formula  case  functional  remark  work function change upon adsorption, ΔΦ [eV]  highest-frequency harmonic mode of the adsorbate [cm^-1]
CH3NCH2 adsorbed on Al-terminated Al3Ti(110) precovered with 8.6 C per nm²  1.4 nm² cell  rev-vdW-DF2  the surface itself rearranges; the layer rearranges into a lower form than its reference; the layer has a lower arrangement that the search missed; may include a further rebuilding of the surface  0.02  2945